First-principles data

According to DD-RSH-CAM, wurtz-stannite Cu2ZnSiS4 (+1.5% (001) biaxial strain, out-of-plane dimension fixed) has a calculated bandgap of 3.18 eV. Measurements on unstrained Cu2ZnSiS4 (orthorhombic wurtz-stannite, Pmn21) find an optical gap of 3.25 eV (optical band edge). At the r2SCAN+D3(BJ) level, ZrPtS3Te (#156) shows a calculated bandgap of 0.26 eV. According to PET-OMAD-S (machine-learned potential), ordered Hf1.5Zr0.5In (#164) has a polycrystalline shear modulus in the Voigt-Reuss-Hill approximation of 49.24 GPa, a Young's modulus (Voigt–Reuss–Hill average) of 127.8 GPa, a frequency of the highest optical mode at Γ in the computed cell of 173.8 cm^-1, a ΔE_mix vs. P63/mmc Zr2In and P63/mmc Hf2In of 0.936 meV atom⁻¹, a VRH Poisson's ratio of 0.298 and a longitudinal sound velocity vl (polycrystalline) of 3.910 km/s. According to LDA, NbNiSi (#186) has a mean atomic volume of 13.2 A^3/atom.